Formula & Symmetry & Case & Theory & Remark & Result & observed \\
\hline
Si2CGe & Pmc21 & - & r2SCAN & - & average DOS within approximately ±0.2 eV of the Fermi level 0.063 states/eV per atom & - \\
ordered CaAuGa$_{1.5}$Al$_{0.5}$ & Cm, No. 8 & - & rVV10 & - & average DOS within approximately ±0.2 eV of the Fermi level 0.312 states/eV per atom & - \\
Fe$_2$CoPt$_2$Ni$_3$ & Pmmm, No. 47 & -0.75% strain applied along the [100] axis & PBEsol & - & average DOS within approximately ±0.2 eV of the Fermi level 0.681 states/eV per atom; spin polarisation in the vicinity of the Fermi level -43.66 %; highest spin moment of any atom 2.914 Bohr magnetons; strain energy 0.481 meV/atom; applied uniaxial stress (σ > 0 for tension) -1.463 GPa & - \\
Co2Se3 & P21/m & +1% uniaxial strain along [001], other dimensions held & vdW-DF2 & - & average DOS within approximately ±0.2 eV of the Fermi level 0.526 states/eV per atom & - \\
Hf$_2$TiS$_4$Se$_2$ & P$\bar{3}$m1, No. 164 & - & LDA & - & average DOS within approximately ±0.2 eV of the Fermi level 0.130 states/eV per atom & - \\
NbW$_2$Al$_6$ & C222, No. 21 & P = 6 GPa & r2SCAN+rVV10 & - & average DOS within approximately ±0.2 eV of the Fermi level 0.701 states/eV per atom & - \\
InSbO$_2$ & R$\bar{3}$m, No. 166 & - & PBEsol & - & average DOS within approximately ±0.2 eV of the Fermi level 0.159 states/eV per atom; average v$_F$ 12.07 10⁵ m/s; polycrystalline shear modulus in the Voigt-Reuss-Hill approximation 44.53 GPa; Young's modulus (Voigt–Reuss–Hill average) 119.3 GPa; elastic tensor component C$_{11}$ 186.8 GPa; elastic tensor component C$_{12}$ 83.32 GPa & - \\
ScTaP$_2$ & P4/mmm, No. 123 & using the ScZrP$_2$ cell parameters & TPSS & - & average DOS within approximately ±0.2 eV of the Fermi level 0.549 states/eV per atom; average v$_F$ 6.299 10⁵ m/s & - \\
Heusler Co2MnGa & Fm-3m & - & PBEsol & - & average DOS within approximately ±0.2 eV of the Fermi level 0.560 states/eV per atom; average v$_F$ 1.913 10⁵ m/s; spin polarisation in the vicinity of the Fermi level 73.10 %; highest spin moment of any atom 2.627 Bohr magnetons & ordered moment = 3 μB (L21, for Mn) \\
MnRuGe & P6$_3$/mmc, No. 194 & - & HISS & - & average DOS within approximately ±0.2 eV of the Fermi level 0.290 states/eV per atom; spin polarisation in the vicinity of the Fermi level 34.08 %; highest spin moment of any atom 4.056 Bohr magnetons & - \\
Hf$_3$RhNi$_2$Al$_3$ & P$\bar{6}$2m, No. 189 & - & r2SCAN-L & - & average DOS within approximately ±0.2 eV of the Fermi level 0.526 states/eV per atom & - \\
Mo$_2$GaSi & P6$_3$/mmc, No. 194 & - & r2SCAN & - & average DOS within approximately ±0.2 eV of the Fermi level 0.500 states/eV per atom & - \\
EuCo$_4$P$_3$ & P4/mmm, No. 123 & under biaxial strain of -1% in the (001) plane & HSE06 & - & average DOS within approximately ±0.2 eV of the Fermi level 0.287 states/eV per atom; spin polarisation in the vicinity of the Fermi level 13.14 %; highest spin moment of any atom 6.906 Bohr magnetons; strain energy 2.785 meV/atom; mean in-plane stress σ$_∥$ (positive = tensile) -3.329 GPa & - \\
BaMgZn2 & R3m & - & vdW-DF-cx & - & average DOS within approximately ±0.2 eV of the Fermi level 0.717 states/eV per atom; average v$_F$ 3.976 10⁵ m/s & - \\
Hf$_6$NiGa$_2$ & P$\bar{6}$2m, No. 189 & - & HSE06 & - & average DOS within approximately ±0.2 eV of the Fermi level 0.618 states/eV per atom & - \\
SmYCo & Immm & - & PBEsol & doubtful & average DOS within approximately ±0.2 eV of the Fermi level 3.650 states/eV per atom; spin polarisation in the vicinity of the Fermi level 77.94 %; highest spin moment of any atom 5.541 Bohr magnetons & - \\
Sc2FeAl4Si2 & I4/mmm & - & HSE06 & - & average DOS within approximately ±0.2 eV of the Fermi level 0.350 states/eV per atom; polycrystalline shear modulus in the Voigt-Reuss-Hill approximation 63.93 GPa; Young's modulus (Voigt–Reuss–Hill average) 160.0 GPa; elastic tensor component C$_{11}$ 183.6 GPa; elastic tensor component C$_{12}$ 73.32 GPa; elastic tensor component C$_{13}$ 60.12 GPa & - \\
Sr$_2$Ga$_2$Bi & Cmmm, No. 65 & under biaxial strain of +1% in the (001) plane & MS0 & - & average DOS within approximately ±0.2 eV of the Fermi level 0.535 states/eV per atom & - \\
Zr$_2$Si & I4/mcm, No. 140 & +2.4% strain applied along the [110] axis & vdW-DF-C09 & - & average DOS within approximately ±0.2 eV of the Fermi level 0.518 states/eV per atom & - \\
FeCo$_2$Sn & P4/mmm, No. 123 & under biaxial strain of +1.6% in the (001) plane & PBEsol & - & average DOS within approximately ±0.2 eV of the Fermi level 0.825 states/eV per atom; average v$_F$ 2.569 10⁵ m/s; spin polarisation in the vicinity of the Fermi level -51.71 %; highest spin moment of any atom 2.834 Bohr magnetons; strain energy 1.594 meV/atom; mean in-plane stress σ$_∥$ (positive = tensile) 1.793 GPa & - \\
Ti5Pd & P4/mmm & -0.8% uniaxial strain along [001] & LAK & - & average DOS within approximately ±0.2 eV of the Fermi level 1.086 states/eV per atom & - \\
NbAs & Pnma, No. 62 & using the MoAs cell parameters & PBEsol & - & average DOS within approximately ±0.2 eV of the Fermi level 0.349 states/eV per atom & - \\
LaCuAuSn$_2$ & I$\bar{4}$m2, No. 119 & using the LaCuAuGe$_2$ cell parameters & vdW-DF3-opt1 & - & average DOS within approximately ±0.2 eV of the Fermi level 0.263 states/eV per atom & - \\
La$_2$GaNiO$_6$ & R$\bar{3}$, No. 148 & - & r2SCAN & - & average DOS within approximately ±0.2 eV of the Fermi level 0.183 states/eV per atom; spin polarisation in the vicinity of the Fermi level 100 %; highest spin moment of any atom 0.982 Bohr magnetons & - \\
WAu3 & Pmmn & +1.5% uniaxial strain along [010] & LAK & - & average DOS within approximately ±0.2 eV of the Fermi level 1.005 states/eV per atom & - \\
SnPtS$_2$Te$_2$ & P2/m, No. 10 & - & SCAN & - & average DOS within approximately ±0.2 eV of the Fermi level 0.161 states/eV per atom & - \\
Fe$_4$Rh & I4/m, No. 87 & - & r2SCAN-L & - & average DOS within approximately ±0.2 eV of the Fermi level 0.593 states/eV per atom; spin polarisation in the vicinity of the Fermi level 5.24 %; highest spin moment of any atom 2.681 Bohr magnetons & - \\
Ti$_4$NbCu$_3$ & P4/mmm, No. 123 & - & MS1 & - & average DOS within approximately ±0.2 eV of the Fermi level 0.967 states/eV per atom; spin polarisation in the vicinity of the Fermi level 4.45 %; highest spin moment of any atom 0.792 Bohr magnetons & - \\
Zr$_4$WN$_5$ & R$\bar{3}$m, No. 166 & - & PBEsol & - & average DOS within approximately ±0.2 eV of the Fermi level 0.386 states/eV per atom & - \\
ε-Ni$_3$N & - & +1% strain applied along the [1$\bar{1}$00] axis & LDA & - & average DOS within approximately ±0.2 eV of the Fermi level 0.606 states/eV per atom & - \\
MoRuCo & P2$_1$/m, No. 11 & - & PBEsol & - & average DOS within approximately ±0.2 eV of the Fermi level 1.104 states/eV per atom; polycrystalline shear modulus in the Voigt-Reuss-Hill approximation 136.2 GPa; Young's modulus (Voigt–Reuss–Hill average) 354.8 GPa; Poisson's ratio (Voigt–Reuss–Hill average) 0.302; longitudinal sound velocity v$_l$ (polycrystalline) 6.607 km/s; transverse acoustic velocity v$_T$ in polycrystalline form 3.518 km/s & - \\
MnNiGe & P6$_3$/mmc, No. 194 & - & PBEsol+SOC & - & average DOS within approximately ±0.2 eV of the Fermi level 0.663 states/eV per atom; highest spin moment of any atom 2.584 Bohr magnetons; largest orbital moment magnitude on any atom 0.012 Bohr magnetons & - \\